Calculated properties

Ag2ZnO2 (#92), (111) face by r²SCAN -> surface energy 0.91 J/m²
SnGe3 (P-4m2), (101) surface by r²SCAN -> surface energy 0.93 J/m²
MgHf2TiN4 (#187), (10-12) face by r²SCAN -> surface energy 2.02 J/m²
Cu2InGaS4 (#82), (101) face by r²SCAN+rVV10 -> surface energy 0.69 J/m²
AcBiO2Te (I4mm), (001) surface by r²SCAN+rVV10 (remark: may be polar) -> surface energy 0.84 J/m²
Ti3WGe4Sb2Te2 (#99), (001) face by r²SCAN -> surface energy 0.34 J/m²
La16O23(O2) (#1), (11-3) face by r²SCAN -> surface energy 0.77 J/m²
TiSb2 (#140), (101) face by r²SCAN -> surface energy 0.94 J/m²
Zn2SnSiN4 (Pc), (010) surface by r²SCAN -> surface energy 1.84 J/m²
TaIrSn (#216), (100) face by r²SCAN+rVV10 -> surface energy 2.84 J/m²
Cs2TiTe3 (#63), (310) face by r²SCAN+rVV10 (remark: perhaps lowered by a distortion) -> surface energy 0.28 J/m²
ScNi4Si (Cccm), (131) surface, no spin by r²SCAN -> surface energy 2.14 J/m²
Ti3NbTc4 (#139), (314) face by r²SCAN -> surface energy 2.93 J/m²
Mo3Ge (#129), (001) face by r²SCAN -> surface energy 1.21 J/m²
YHfB4 (#191), (10-13) face by r²SCAN -> surface energy 2.67 J/m²
LiCuO2 (#12), (10-1) face by r²SCAN -> surface energy 0.29 J/m²
Cs3SbO (P-4m2), (201) surface by r²SCAN+rVV10 (remark: perhaps lowered by a distortion) -> surface energy 0.31 J/m²
tetragonal WB, (112) face by r²SCAN -> surface energy 2.43 J/m²
ordered In0.875Ga0.125P (#216), (311) face by r²SCAN+rVV10 -> surface energy 1.02 J/m²
ScHfOs2 (#225), (310) face by r²SCAN -> surface energy 2.82 J/m²
Li2PtSn (#216), (110) face by r²SCAN -> surface energy 0.89 J/m²
TiPt5Al (P4/mmm), (111) surface by r²SCAN -> surface energy 2.07 J/m²
Ac3O4 (#164), (01-16) face by r²SCAN -> surface energy 0.68 J/m²
BaSb2Te4 (#62), (101) face by r²SCAN+rVV10 -> surface energy 0.36 J/m²